DFT results

Mg3Ir2PdIn3, (10-10) film, about 13 Å thick (on the ordered crystal's own axes), with Al for the outermost In / PBEsol / electron work function 4.04 eV
RhCo3Ag2 (P1) / PBEsol / near-Fermi-level density of states (DOS, window half-width ≈ 0.4 eV) 0.960 states/eV per atom / electron spin polarization in an energy window around EF -50.25 % / max. atomic spin moment ms 1.806 μB
Hf₂CuAs₄ (P-4m2), As_Cu (q = 0), 28-atom cell, from the pure elements / PET-MAD-S 1.6 (machine-learned potential) / defect formation enthalpy ΔHf 2.35 eV
CoPt2Cu (P4/mmm), (110) surface, 3.8 Å film / PBEsol+DMFT / largest local d moment surviving at long times in the paramagnet 1.917 μB / largest instantaneous d-electron local moment 2.057 μB
Sc₄ZrRh₅(110) (P4/mmm), 9.1 Å film / optB88-vdW / electron work function 4.26 eV
W₂Te₃Se₃ (P-1) / HSE06 (remark: doubtful: it includes the strain energy of another functional's geometry) / formation enthalpy -0.08 eV/atom
Hf₅IrGa₂ (Fmmm), V_Ir (q = 0), 32-atom cell / PBEsol / near-Fermi-level density of states (DOS, window half-width ≈ 0.4 eV) 0.940 states/eV per atom
Ba2SrPd4Sn3 (P-4m2), neutral Pd-on-Sn antisite (4-fold site), 30-atom cell / PBEsol / near-Fermi-level density of states (DOS, window half-width ≈ 0.4 eV) 0.580 states/eV per atom
Pb₂Sn₈SeSTe₈ (Cmmm) / rev-vdW-DF2 (remark: doubtful) / formation enthalpy -0.40 eV/atom
Mg₅Y (R32), Mg_Y (q = 0), 24-atom cell / LDA / near-Fermi-level density of states (DOS, window half-width ≈ 0.4 eV) 0.546 states/eV per atom
V₁₂Pt₃As (Pmmm), Pt_V (q = 0) (site 2 of 5), 32-atom cell / HISS (remark: doubtful: the average over energy may be far from the value at the Fermi level itself, and can even change the other way) / near-Fermi-level density of states (DOS, window half-width ≈ 0.4 eV) 0.496 states/eV per atom
cubic BaMoO₃, K_Ba, 25% K / r2SCAN+SOC / near-Fermi-level density of states (DOS, window half-width ≈ 0.4 eV) 0.367 states/eV per atom
Y3Bi2S (P-3m1), (10-10) surface, 14.6 Å film / r2SCAN+SOC (remark: doubtful: it includes the strain energy of another functional's geometry) / surface energy γ 1.17 J/m2
orthorhombic La2CoO4 (Cmce), P substituting for O (6-fold site), 1 in 16 / r2SCAN / near-Fermi-level density of states (DOS, window half-width ≈ 0.4 eV) 0.125 states/eV per atom / electron spin polarization in an energy window around EF -31.46 % / max. atomic spin moment ms 2.499 μB
NaAg₂AsO₄ (I-42m), Bi_As, 1 in 4 / HSE06 / computed largest Eg near the Fermi energy 1.637 eV / computed gap between the highest occupied and lowest unoccupied levels 1.637 eV
Ta₂V₃Co (R-3m), Vac_V (q = 0), 24-atom cell, from the pure elements / rev-vdW-DF2 (remark: doubtful: it includes the strain energy of another functional's geometry) / defect formation enthalpy ΔHf 2.54 eV
VRh(100) (Cmmm), 17.3 Å film / PBEsol / near-Fermi-level density of states (DOS, window half-width ≈ 0.2 eV) 1.148 states/eV per atom
Ac₂CoCuO₆ (C2/m), V_Co (q = 0), 40-atom cell / r2SCAN (remark: doubtful) / total magnetization of the cell 6.658 μB
Ru₃CuAl₆ (Amm2), V_Al (q = 0) (site 2 of 6), 30-atom cell, from the pure elements / r2SCAN+rVV10 / defect formation enthalpy ΔHf 1.73 eV
Ga₄TeSeS₂ (Cm) / r2SCAN+D3(BJ) / E_onset (α = 10 μm⁻¹) 3.028 eV / spectral reflectance at 589 nm 25.55 % / RI at 589 nm 3.042 / k (589 nm) 0.079 / RI at 193 nm 2.033 / k (193 nm) 2.374
NaFeGe₂O₆ pyroxene / BEEF-vdW (remark: not the ground state) / max. atomic spin moment ms 4.030 μB; vs experiment: ordered moment 2.55 μB (monoclinic pyroxene, for Fe, 1.6 K, incommensurate helical model, not yet saturated, neutron powder diffraction)
AuCoO₂ (R-3m) / r2SCAN+rVV10 / formation enthalpy -0.98 eV/atom
HfNb₄N₅(100) (I4/m), 14.1 Å film / HISS / electron work function 3.09 eV
ferroelectric α-potassium tetrabromozincate, V_Br (q = 0) (site 4 of 4), 28-atom cell, from the pure elements / LDA (remark: doubtful: it includes the strain energy of another functional's geometry) / defect formation enthalpy ΔHf 3.78 eV